Simulation summary

We ran DFT (LDA) on In₆Ni₂CuPd₃ [R-3] (remark: doubtful: it includes the strain energy of another functional's geometry) and found that its enthalpy of formation is -0.23 eV atom⁻¹.
When Sr2Ca2Zn2P2BiSb [Cm] is calculated with DFT-HSE06, the enthalpy of formation is -0.97 eV atom⁻¹.
When Zn2GeSiN4 [Pm] is calculated with DFT-PBEsol, the enthalpy of formation is -0.44 eV atom⁻¹.
We ran DFT-HSE06 on In₃AlP₃Bi [Cm] (remark: doubtful: it includes the strain energy of another functional's geometry) and found that its enthalpy of formation is -0.25 eV atom⁻¹.